Computed values

Crystal	Space group	Case	Method	Remark	Result
Pd3Ag	P63/mmc	(0001) surface, 9.1 Å film	SOGGA	-	surface energy per unit area 1.5 J/m2
Ag4Y3Ca	P4/mmm	-	WC	-	DOS near EF (about ±0.4 eV) 0.739 states/eV per atom
In2CuPd9	P4/mmm	neutral vacancy on the In sublattice, 24-atom host supercell	BEEF-vdW	-	DOS near EF (about ±0.4 eV) 0.934 states/eV per atom
wurtzite GaP	P63mc	Br substituting for P, 1 in 18	HSE06	doubtful: it includes the strain energy of another functional's geometry	substitutional energy 3.0 eV
ZnMn2C	P63/mmc	-	PBEsol	-	DOS near EF (about ±0.4 eV) 0.685 states/eV per atom; spin polarization around the Fermi energy 9.05 %; VRH shear modulus G 92.30 GPa; Young's modulus (Voigt–Reuss–Hill average) 234.6 GPa; stiffness matrix element C11 285.5 GPa; stiffness matrix element C12 106.8 GPa
MgIrZn2	I-4m2	Au substituting for Mg, 1 in 9	PBEsol	-	DOS near EF (about ±0.4 eV) 0.376 states/eV per atom
Zr2Fe2In	P4/mbm	-	LDA	-	DOS near EF (about ±0.4 eV) 1.065 states/eV per atom; spin polarization around the Fermi energy -22.22 %; max. atomic spin moment ms 1.498 Bohr magnetons
Co2MnGe	Fm-3m	Na dopant on a Ge site, x_Na = 25%	r2SCAN	-	DOS near EF (about ±0.4 eV) 0.620 states/eV per atom; spin polarization around the Fermi energy 12.41 %; net spin magnetic moment per cell 17.89 Bohr magnetons; max. atomic spin moment ms 3.322 Bohr magnetons
Sn2ZnGd	P4/nmm	-	r2SCAN	-	DOS near EF (about ±0.2 eV) 0.380 states/eV per atom; spin polarization around the Fermi energy -10.82 %; max. atomic spin moment ms 6.838 Bohr magnetons
Cu4RhNb	F-43m	vanadium dopant on a Nb site, 1 out of 4	r2SCAN	-	cell length a 6.704 angstrom; average distance from the dopant site to its 16 nearest neighbors 2.796 angstrom; ΔV_atom/V_atom -1.027 %
Hg2Zn2BeTe5	Pm	-	PBEsol	-	calculated band-gap energy 0.4 eV
ferroelectric RbH2PO4	-	N dopant on an O site (next to 1 H and 1 P), 1 out of 16	PBEsol	doubtful: the cell isn't fully relaxed	substitutional energy 4.8 eV